Computed values

According to rev-vdW-DF2//r²SCAN+rVV10, the etch step *NH + HI(g) → I (on 1 Al) + *NH-H (HI splitting its H-I bond) on AlN(10-10) with each surface Al terminated by one F and each surface N by one H (0.93 nm² cell) (remark: not checked against measurements) has a pre-reaction adsorption energy (negative = favorable) of -0.38 eV and a reaction energy ΔEr (product relative to isolated reactants) of 1.87 eV.

At the RPBE//r²SCAN+rVV10 level, the reaction AlMe3 → AlMe2* + Me* (dissociative adsorption) on bare (10-10) surface of wurtzite ZnO (1.34 nm² cell) (remark: not checked against measurements) shows an adsorption energy prior to reaction, negative for binding of -1.17 eV, a ΔE_rxn from the separated reactants to the product of 0.23 eV and an E(product, best site found) − E(separated reactants) of -1.51 eV.

At the rev-vdW-DF2//r²SCAN+rVV10 level, the reaction O-La(iPrCp)2* + H2O → O-La(iPrCp)(OH)* + iPrCpH (co-reactant's ligand exchange; following O-H* + La(iPrCp)3 → O-La(iPrCp)2* + iPrCpH; the grafted La is bonded to one O and two OH of the surface) on hydroxyl-terminated hexagonal La2O3(0001) with a surface OH density of 10.0 nm⁻² (1.20 nm² cell) (remark: not checked against measurements) shows an adsorption energy prior to reaction, negative for binding of -0.69 eV, an energy of reaction between isolated reactants and isolated products of 0.77 eV, an E_rxn at the most stable site found (separated products vs. separated reactants) of 0.22 eV, an energy of reaction from isolated reactants to adsorbed products, before any product desorbs of -0.18 eV and a desorption energy of the gaseous product of 0.96 eV.

At the HSE06-D3(BJ)//r²SCAN+rVV10 level, the ligand transfer F* + AlCl(CH3)2 → Cl* + AlF(CH3)2, which hands Cl to the added Al atom (originally bonded to 5 F; already with 1 Cl in place of as many F) on α-AlF3(01-12) plus one AlF3 unit (1.92 nm² cell) (remark: not checked against measurements) shows a pre-reaction adsorption energy, negative for a bound state of -2.15 eV, an E_rxn, isolated reactants to isolated products of 0.26 eV, an energy of reaction from the isolated reactants to the adsorbed products, without desorption of -2.42 eV and a product desorption energy of 2.68 eV.

According to HSE06-D3(BJ)//r²SCAN+rVV10 with a ωB97M-V cluster correction, the reaction N-H* + GaMe3 → N-GaMe2* + CH4 (first ligand exchange) on α-cristobalite SiO2(101) with a surface NH2 density of 4.9 nm⁻² (1.63 nm² cell) (remark: not checked against measurements; the surface is metastable, as it has a lower form) has an adsorption energy prior to reaction (negative values indicate binding) of -1.15 eV, an E(separated products) − E(separated reactants) of -1.13 eV, an E(adsorbed products before desorption) − E(separated reactants) of -1.35 eV and a desorption energy of the gas-phase product of 0.22 eV.

According to RPBE//r²SCAN+rVV10, the etch step (*Ge)2(*SiH)Ge• + CHF3(g) → (*Ge)2(*SiH)GeF + CHF2(g) (the dangling bond taking F from CHF3) on Si0.5Ge0.5(100)-(2×1), with one H on each dimer atom (1.22 nm² cell) (remark: not checked against measurements; one random arrangement of the alloy) has a pre-reaction adsorption energy (negative = favorable) of 0.16 eV, an E(separated products) − E(separated reactants) of 0.60 eV, a ΔE_rxn from isolated reactants to adsorbed products (before desorption) of 0.81 eV and a desorption energy of the gas-phase product of -0.21 eV.

According to HSE06-D3(BJ)//r²SCAN+rVV10, the reaction Zn(CH3)2(g) → ZnCH3* + CH3* (dissociative adsorption) at two atoms of one trimer (bare As and bare As) on clean GaAs(111)B-2×2 (1.66 nm² cell) (remark: not checked against measurements) has an adsorption energy prior to reaction, negative for binding of -0.52 eV and a ΔE_rxn from the separated reactants to the product of -1.12 eV.

At the rev-vdW-DF2//r²SCAN+rVV10 level, the reaction H2O → OH* + H* (dissociative adsorption) on bare InP(110) (1.47 nm² cell) (remark: not checked against measurements) shows an adsorption energy prior to reaction, negative for binding of -0.84 eV, a ΔE_rxn from the separated reactants to the product of 0.37 eV and an E(product, best site found) − E(separated reactants) of -0.36 eV.